Simulation summary

r2SCAN and HSE06 predicts that double perovskite LiLa2RuO6 has a highest polar LO phonon frequency of 689 cm⁻¹.
r2SCAN+rVV10 and PBEsol+U gives CuMnInTe3 (Cm) a highest polar LO phonon frequency of 209 cm⁻¹.
DFT-r2SCAN gives Cu2ZnSiTeSe3 (Cm) a highest polar LO phonon frequency of 401 cm⁻¹.
DFT-r2SCAN predicts that La3RhO6 (R-3) has a highest polar LO phonon frequency of 576 cm⁻¹.
DFT-r2SCAN gives Sr2GaNbO6 (I4/m) a highest polar LO phonon frequency of 759 cm⁻¹.
DFT-r2SCAN gives CdZn4Se4S (Imm2) a highest polar LO phonon frequency of 326 cm⁻¹.
r2SCAN and r2SCAN+rVV10 gives SrPS4 (P-1) a highest polar LO phonon frequency of 637 cm⁻¹.
r2SCAN and r2SCAN+rVV10 predicts that Hg2O(NO3) (P21/c) has a highest polar LO phonon frequency of 1417 cm⁻¹.
r2SCAN+U and HSE06 gives Mn2CrO4 (C2/c) a highest polar LO phonon frequency of 715 cm⁻¹.
r2SCAN and r2SCAN+rVV10 predicts that MgHg4S5 (I-4m2) has a highest polar LO phonon frequency of 368 cm⁻¹.
r2SCAN and r2SCAN+rVV10 predicts that Cs4Au6S5 (P31m) has a highest polar LO phonon frequency of 357 cm⁻¹.
DFT-r2SCAN predicts that Sr4BiO(PO4)3 (P21/m) (remark: has imaginary modes) has a highest polar LO phonon frequency of 1130 cm⁻¹.
DFT-r2SCAN gives Aurivillius Bi2NbO5F (Pca21) a highest polar LO phonon frequency of 900 cm⁻¹.
r2SCAN+U and HSE06 predicts that V2O2F3 (P-1) has a highest polar LO phonon frequency of 861 cm⁻¹.
r2SCAN and r2SCAN+rVV10 gives monoclinic germanium monoarsenide a highest polar LO phonon frequency of 302 cm⁻¹.
DFT-r2SCAN gives K4Be3O5 (C2/c) a highest polar LO phonon frequency of 1204 cm⁻¹.
DFT-r2SCAN gives cubic perovskite rubidium calcium trifluoride a highest polar LO phonon frequency of 501 cm⁻¹.
r2SCAN and r2SCAN+rVV10 predicts that cesium magnesium triiodide (P63/mmc) has a highest polar LO phonon frequency of 252 cm⁻¹.
DFT-r2SCAN predicts that BaRuO5 (R-3c) has a highest polar LO phonon frequency of 833 cm⁻¹.
DFT-r2SCAN predicts that SrCu2GeSe4 (Ama2) has a highest polar LO phonon frequency of 284 cm⁻¹.
r2SCAN and r2SCAN+rVV10 gives Cs2HgO2 (I4/mmm) a highest polar LO phonon frequency of 686 cm⁻¹.
DFT-r2SCAN predicts that Ba2(O2)F2 (C2/m) has a highest polar LO phonon frequency of 379 cm⁻¹.
r2SCAN and HSE06 gives Cu2MnTiS4 (I-42m) a highest polar LO phonon frequency of 447 cm⁻¹.
r2SCAN and r2SCAN+rVV10 predicts that CsHoSiS4 (P212121) has a highest polar LO phonon frequency of 589 cm⁻¹.
DFT-r2SCAN predicts that zircon erbium vanadate has a highest polar LO phonon frequency of 974 cm⁻¹.
r2SCAN+U and HSE06 gives TmMnO3 (Pnma) a highest polar LO phonon frequency of 714 cm⁻¹.
DFT-r2SCAN predicts that TiMnRuSb (F-43m) has a highest polar LO phonon frequency of 336 cm⁻¹.
DFT-r2SCAN gives RbGa3 (I-4m2) a highest polar LO phonon frequency of 270 cm⁻¹.
DFT-r2SCAN predicts that bismuth scandium oxide (Pnma) has a highest polar LO phonon frequency of 657 cm⁻¹.
r2SCAN and r2SCAN+rVV10 predicts that NdSe2 (P21/c) has a highest polar LO phonon frequency of 204 cm⁻¹.
r2SCAN+U and HSE06 gives CrSnO4 (C2/m) a highest polar LO phonon frequency of 830 cm⁻¹.
r2SCAN and r2SCAN+rVV10 predicts that Nb3SBr7 (P3m1) has a highest polar LO phonon frequency of 438 cm⁻¹.